DFT results

| Compound | Symmetry | System | Theory | net unpaired spin inside the atomic Voronoi polyhedron [electrons] |
|---|---|---|---|---|
| monoclinic hafnium dioxide | P2$_{1}$/c, No. 14 | sulfur–vacancy complex (SO–VO), charge +1, spin 1/2, on the O site with 3 Hf at a mean 2.08 Å and the O site with 3 Hf at a mean 2.08 Å, about C1 symmetry, nucleus: Hf with 7 O at 2.04 to 2.24 Å, 3.47 Å from the atom with the most spin | PBEsol on HSE06 geometries | 0.005 |